Compound  Space group  Theory  Result  experiment
zinc blende BN  -  revPBE+D3  elastic constant C33 795 GPa; elastic constant C44 465 GPa; elastic constant C66 465 GPa  C44 480 GPa (cubic)
perovskite YTiO3  Pnma  PBE+D3  modulus of elasticity in shear (isotropic) 82.1 GPa; tensile modulus (isotropic) 216 GPa; isotropic Poisson's ratio 0.313; elastic constant C11 324 GPa; elastic constant C12 144 GPa; elastic constant C13 161 GPa  -